Computed values

crystal, space group, theory, remark, E − E(C2/m) [meV atom⁻¹]
titanium niobium nitride TiNbN2, "I41/amd, no. 141", PET-OMAD-S (machine-learned potential), -, 6.75
simple cubic bismuth, -, PBE+D3(BJ), doubtful: it includes the strain energy of another functional's geometry, 14.50
PdNi intermetallic, "Pm-3m, no. 221", MEAM (force field), -, 270.8
niobium titanium oxide NbTi3O8, "P2/m, no. 10", optB86b-vdW, doubtful: it includes the strain energy of another functional's geometry, -4.93
MnFe3 intermetallic, "P-6m2, no. 187", GGA-PBE, doubtful: it includes the strain energy of another functional's geometry, -78.85
InTe, P63/mmc, LDA, -, -17.37
akimotoite (magnesium metasilicate), "R-3, no. 148", GGA-PBE, doubtful: it includes the strain energy of another functional's geometry, -129.2
tellurium, "Pmma, no. 51", PET-OMat-S (machine-learned potential), -, -0.27
ilmenite cadmium metastannate, -, GGA-PBE, doubtful: it includes the strain energy of another functional's geometry, -80.83
M-type yttrium tantalate, -, GGA-PBE, -, -47.95
D022 titanium trialuminide, -, GGA-PBE, doubtful: it includes the strain energy of another functional's geometry, -243.5
niobium dioxide, "I41/a, no. 88", GGA-PBEsol, -, -44.87